Calculations on an O atom (bonded to 3 Ga; to 4 Ga without the defect; 2.87 Å from the defect) at an O vacancy with one H 2.9 Å away (charge -1; as H on metal; the missing O was bonded to 3 Ga; the metals nearest to the vacant site are Ga at 1.3 Å, Ga at 1.6 Å, Ga at 2.6 Å, Ga at 3.5 Å and Ga at 3.5 Å) in Ga2O3 in the amorphous state with r2SCAN (remark: not checked against measurements; a learned potential made the glass; metals trap two of the electrons; without the cell's charged background, about 0.2 eV higher per unit of positive charge; with the core hole its sign may differ) yield an initial-state O 1s core-level shift (CLS) from the mean O binding energy in the defect-free film of -0.17 eV and an initial-state O 1s core-level binding energy shift relative to the same atom in the defect-free structure of -0.71 eV. With DD-PBE0 on HSE06 geometries, we obtain for Ga on As's site next to S on As's site in zinc-blende GaAs (F-43m) (charge 0, spin 1/2, about C1 symmetry, nucleus: S with 4 Ga at 2.43 to 2.52 Å, part of the defect, 4.06 Å from the atom with the most spin) (remark: sensitive to the k-mesh; the isotropic part lacks core polarization) a ³³S hfcc a_iso of -1.12 MHz and an anisotropic ³³S hyperfine parameter b (A∥ = a + 2b) of 0.23 MHz. Calculations on Fe on Ga's site next to In on Ga's site in wurtzite GaN (P63mc) (charge 0, spin 5/2, about Cs symmetry) with DD-PBE0 on HSE06 geometries yield a total iron spin population of 4.06 electrons, a total gallium spin population of 0.11 electrons, a total indium spin population of 0.01 electrons and a total nitrogen spin population of 0.82 electrons. With HSE06, we obtain for Os on the Zn site (Os_Zn) in wurtzite ZnO (P63mc) (in its lowest form at each charge) (remark: the spin is unsure; not checked against measurements) a charge-state transition level (+2/+1) referenced to the VBM of 2.46 eV, a pressure coefficient of the (+2/+1) charge transition level with respect to the valence band edge of -15 meV/GPa and a pressure derivative of the (+2/+1) level depth below the conduction-band minimum of 31 meV/GPa.